Computed values

According to r²SCAN+rVV10, a neutral La-site vacancy (V(La)) in hexagonal AgLa3Se7Si (P63) (La-rich) has an E_form of 9.00 eV.

At the r²SCAN+rVV10 level, a neutral Te-site vacancy (V(Te)) in tetragonal AgCuGeTe4Zn (I-4) (Te-rich) shows an E_form of 1.85 eV.